First-principles data

Compound & Symmetry & System & Theory & Remark & Result & expt. \\
\hline
MnTi2O6 & I41md & - & r2SCAN+U & - & energy of formation -2.79 eV per atom & - \\
Y2TiAl & Pmma & - & r2SCAN & - & net moment 0.00 μB per atom & - \\
BaNi2TiO6 & P-1 & - & r2SCAN+U & the magnetic order is undecided & net moment 0.05 μB per atom & - \\
Nd2MgSnO6 & P21/c & - & r2SCAN & - & energy of formation -3.04 eV per atom & - \\
Ca3ZrO5 & C2/m & - & r2SCAN+rVV10 & - & calculated band gap 4.46 eV & - \\
MgSnP2 & Pmc21 & - & r2SCAN & - & calculated band gap 1.09 eV & - \\
YPtIn & Pnma & (101) surface & r2SCAN & - & work function 4.12 eV & - \\
Ni3Pd2 & R-3m & - & r2SCAN & - & density 10.23 g/cm³; cohesive energy 4.37 eV/atom; states at Fermi level 0.703 per eV per atom & - \\
Cu3RuO4 & C2/m & - & r2SCANh & - & energy of formation -0.84 eV per atom & - \\
Ba3Sb2P4 & P21/c & - & r2SCAN & - & density 4.59 g/cm³; energy above competing phases 68 meV/atom; cohesive energy 3.65 eV/atom & - \\
Os2TaAl & Fm-3m & (110) surface & r2SCAN & - & surface energy 3.14 J/m² & - \\
CaMgAg2Bi2 & P21/m & (10-1) surface & r2SCAN+rVV10 & - & surface energy 0.66 J/m² & - \\
MgMn22B6 & Fm-3m & - & r2SCAN & the magnetic order is undecided & net moment 0.14 μB per atom & - \\
La2RuN3 & Immm & - & r2SCAN & - & bulk modulus 159 GPa & - \\
Sc9B & P6322 & - & r2SCAN & - & largest atomic moment 0.52 μB; magnetisation 0.30 T; size of the spin polarisation at Fermi level 76 % & - \\
NiRh4Bi5 & P4/mmm & - & r2SCAN+rVV10 & - & volume 21.2 Å³ per atom & - \\
Ge3N4 & Imma & - & r2SCAN & - & shear modulus 166 GPa; Young's modulus 405 GPa & Ge3N4 (γ, spinel, Fd-3m): shear modulus = 141 GPa (nanoindentation) \\
Fe3Sb2 & P21/m & - & r2SCAN+rVV10 & - & energy of formation 0.06 eV per atom & - \\
NbCoB & Cmcm & - & r2SCAN & - & energy of formation -0.51 eV per atom & - \\
Al4SiC2 & P3 & - & r2SCAN & - & volume 13.4 Å³ per atom & - \\
Mn5AgGe4 & Pbcm & - & r2SCAN & - & density 7.45 g/cm³; energy above competing phases 78 meV/atom; cohesive energy 3.53 eV/atom; states at Fermi level 0.36 per eV per atom & - \\
GdIn3O6 & Pc & - & r2SCAN & - & volume 13.1 Å³ per atom & - \\
Ni3Mo2N4 & P2/m & - & r2SCAN & - & net moment 0.12 μB per atom & - \\
Fe3AlN4 & P-43m & - & r2SCAN, by a search for non-collinear orders & - & net moment with spins free to turn 0.00 μB per formula unit & - \\